| Formula | Symmetry | System | Theory | Remark | Result |
|---|---|---|---|---|---|
| reaction Pt(CH3)3(Cp)* + H* → Pt(CH3)2(Cp)* + CH4* on Pt(111) | - | - | harmonic transition-state theory on r²SCAN+rVV10//rev-vdW-DF2 | the same calculation in rev-vdW-DF2 missed its lab check on barriers | log10 of the forward rate coefficient in s⁻¹ per surface site at 200 °C, for unit coverages of the reactants -3.3; log10 of the forward rate coefficient in s⁻¹ per surface site at 300 °C, for unit coverages of the reactants -0.4; log10 of the forward rate coefficient in s⁻¹ per surface site at 400 °C, for unit coverages of the reactants 1.6 |
| gas-phase insertion Pt(CH3)3Cp + SiHCl → Pt(SiHClCH3)(CH3)2Cp | - | - | transition-state theory with Eckart tunneling on ωB97M-V//ωB97X-D3(BJ) | this method missed its lab check on rates; may be far slower at low pressure; another path may be far faster | log10 P_rxn (per collision, T = 100 °C, high-pressure limit) -10.6; log10 P_rxn (per collision, T = 200 °C, high-pressure limit) -9.8; log10 P_rxn (per collision, T = 300 °C, high-pressure limit) -9.2; log10 P_rxn (per collision, T = 400 °C, high-pressure limit) -8.7 |
| Ge(100)(2×1) with two H atoms per dimer (one on each Ge) | - | etch step (*Ge)2(*GeH)Ge(CH3) + HCl(g) → (*Ge)2GeCl(CH3) + *GeH2 (HCl breaking the Ge-Ge dimer bond), lateral cell size: 1.28 nm² | transition-state theory on r²SCAN+rVV10 | this method missed its lab check on barriers | log₁₀ of the barrier-crossing rate (s⁻¹ per free site) from the gas phase at 25 °C and 1 Torr -14.2; log₁₀ of the barrier-crossing rate (s⁻¹ per free site) from the gas phase at 250 °C and 1 Torr -6.7; log₁₀ of the barrier-crossing rate (s⁻¹ per free site) from the gas phase at 600 °C and 1 Torr -2.6; log10 of the forward rate constant (s⁻¹) at 25 °C, starting from the adsorbed reactant -7.7; log10 of the forward rate constant (s⁻¹) at 250 °C, starting from the adsorbed reactant 0.7 |
| ligand redistribution MoOCl4(g) + GeH4(g) → MoH(O)Cl3(g) + GeH3Cl(g) | - | - | PW6B95-D3(BJ)//ωB97X-D3(BJ) | not checked against measurements | ΔH‡(298 K) relative to separated reactants on the singlet surface 81.6 kJ/mol |
| β-phase Si3N4 (0001) surface with areal densities of 6.0 NH2/nm² and 6.0 NH/nm² | - | band of the free N-H stretch of hydrogen-bonded NH2 bonded to Hf and Si (one mode per cell) at the reacting site before the step N-HfCl(NH2)2* + NH3 → N-Hf(NH2)3* + HCl (earlier: HfCl4 binds at N-H and loses Cl as HCl, then NH3 replaces the grafted group's Cl with NH2, releasing HCl (twice)), slab model with a cell area of 1.5 nm² | DFT-PBEsol | - | average bond length for the stretching mode 1.029 Å |
| reaction Rh(MeCp)(chd)* → Rh(cyclo[CH2CHCHCHCHCH])(MeCp)* + H* on Rh(211) | - | chd: 1,3-cyclohexadiene | optB88-vdW//rev-vdW-DF2 | the same calculation in rev-vdW-DF2 missed its lab check; an adsorbate's ring lies on the surface, and has nearly left its metal; DFT didn't follow the whole path | ETS − EIS, with the adsorbed reactant as initial state 0.06 eV |
| water attack on a SiF3-CH(SiH3)2 cluster representing SiC or SiCO with Si–C bond rupture in aqueous medium | - | associative mechanism, in pure water, 3 extra water molecules treated explicitly | PBE0-D3(BJ)/SMD//B3LYP-D4 | this method missed its lab check; a structure keeps a stray imaginary mode | G_rel of the product complex (25 °C, reference: infinitely separated reactants) -49.4 kJ/mol |
| amorphous In-Ga oxide (In:Ga = 2:1) | - | O atom (bonded to 3 In and 1 Ga; 2.55 Å from the defect) at an O vacancy (charge 0; the missing O was bonded to 3 In and 1 Ga; nearest metals In at 2.0 Å, In at 2.1 Å, In at 2.1 Å, Ga at 2.3 Å and Ga at 4.0 Å) | LAK on r²SCAN geometries | such values missed their lab check; a learned potential made the glass; it may ionize in a larger cell | C_Q(¹⁷O) 2.71 MHz |
| amorphous InZnO_x (In/Zn = 1/2) | - | In atom (bonded to 6 O and 1 H; to 6 O without the defect; 2.19 Å from the defect) at interstitial H (charge -1; as H on metal; nearest metals Zn at 1.6 Å, In at 2.2 Å, Zn at 2.4 Å, In at 3.1 Å and Zn at 3.1 Å) | HSE06 on r²SCAN geometries | such values missed their lab check, which had only other elements; a learned potential made the glass; usually not the lowest form at this charge | indium-115 quadrupolar coupling C_Q -126 MHz |
| monoclinic hafnium(IV) oxide | P21/c, monoclinic | Os at the Hf position (OsHf), charge +2, spin 1, about C1 symmetry, nucleus: Os with 7 O at 1.88 to 2.09 Å, part of the defect and with the most spin | DD-PBE0 on HSE06 geometries | transition-metal guests' couplings missed their lab check; much of the isotropic part may be the PAW potential's error; the PAW potential made test molecules' isotropic parts too large; the orbital term is left out, and may be large; the isotropic part lacks core polarization | ¹⁸⁹Os HFC constant a_iso -326 MHz |
| gas-phase proton-transfer ligand exchange between WO2Cl2 and (CH3)3CNH2 forming WO2((CH3)3CNH)Cl + HCl | - | - | ωB97X-D3(BJ) | - | W–Cl bond distance (reacting bond, first reactant) 2.25 Å; MBO of the reacting W–Cl bond in reactant 1 1.09; Hirshfeld charge q_W in reactant 1 0.78 e; length of the hydrogen–nitrogen bond that reacts in the second reactant 1.02 Å; second-reactant Mayer bond order for the H–N bond that undergoes reaction 0.99 |
| hexagonal lanthanum sesquioxide | P-3m1, trigonal | Ge at the La position next to Ge at the La position (GeLa–GeLa), charge +1, spin 1/2, about C1 symmetry, nucleus: La with 7 O at 2.31 to 3.03 Å, 4.89 Å from the atom with the most spin | DD-PBE0 on HSE06 geometries | this charge is never the stable one | N↑ − N↓ in the atom's Voronoi cell 0.004 electrons |